DFT results

| formula | system | functional | result |
|---|---|---|---|
| the third transition state in the aqueous oxidation of the Si-Si bond of SiH3-SiH3 (a cluster model of silicon) by HO2⁻ | no further explicit waters, etchant at 1 mol/L, multistep oxidation; at this point: Si-O forms, Si-Si breaks and O-O breaks | B3LYP-D4/C-PCM | Si-Si distance (bond to the leaving group) 2.496 Å; magnitude of the imaginary frequency 383 cm-1 |
| first transition state in the aqueous oxidation of the Si-Si bond of SiH3-SiH3 (a cluster model of silicon) by H2O2 | 2 further explicit waters, etchant at 1 mol/L, multistep oxidation; at this point: Si-O forms | B3LYP-D4/C-PCM | Si-Si distance (bond to the leaving group) 2.340 Å; magnitude of the imaginary frequency 42 cm-1 |
| the first intermediate in the aqueous cleavage of the Si-Si bond of Si(OH)F-Si on an edge of a ten-atom cage cut from silicon and capped with H, as on a (100) face (a cluster model of silicon) by OH⁻ with N(CH3)4⁺ | 3 further explicit waters, etchant at 1 mol/L, its parts already together, associative path; at this point: adduct | B3LYP-D4/C-PCM | Si-Si distance (bond to the leaving group) 2.363 Å |
| fourth transition state in the aqueous cleavage of the Si-Si bond of SiF3-Si(SiH3)(GeH3)2 (a cluster model of SiGe) by F⁻ | 3 further explicit waters, etchant at 1 mol/L, associative path; at this point: H transfer | B3LYP-D4/C-PCM | Si-Si distance (bond to the leaving group) 4.789 Å; magnitude of the imaginary frequency 289 cm-1 |